Simulation summary

DFT-HSE06 predicts that Nb_{Hf} in Hf2PbSrO6 (Amm2) (1 in 6) has an a-axis length of 4.134 Å, a b of 8.196 Å, a unit cell dimension c of 8.235 Å, a mean dopant–neighbour distance over the 6 closest atoms of 2.062 Å and a change in average atomic volume of -0.424 %.

MACE-MPA-0 (machine-learned potential) predicts that Al2Ni2Co (R-3m) (remark: without LO-TO splitting) has a highest Γ-point phonon frequency of 334 1/cm.

HSE12 gives the BiCuSr (11-20) surface (P63/mmc) (6.9 Å film) a valence band maximum below the vacuum level of 4.17 eV.

DFT-PBEsol gives a (001) film of FeF2 (about 10 Å thick) (remark: not the ground state) an E_vac − E_CBM of 4.72 eV.

DFT-HSE06 predicts that Ga_{Zn} in ZnMgSi2P4 (I-4) (1 in 5) has a computed widest band gap in the vicinity of the Fermi level of 1.901 eV and a computed occupied-unoccupied gap of 0.000 eV.

DFT-HSE06 predicts that a (110) film of Au2AgZn (about 10 Å thick, with Cu for the outermost Ag) (remark: doubtful) has a WF of 4.51 eV.

MVS gives the PdNbTiHf (110) surface (P4mm) (11.5 Å film) a near-Fermi-level density of states (DOS, window half-width ≈ 0.2 eV) of 1.109 states/eV per atom.

DFT-r2SCAN gives Zr substituting for Ta (next to 12 Co and 4 Ta) in Ta3NbCo8 (P-4m2) (1 in 6) an a-axis length of 4.795 Å, a unit cell dimension c of 6.787 Å, a mean dopant–neighbour distance over the 16 closest atoms of 2.866 Å and a change in average atomic volume of 1.051 %.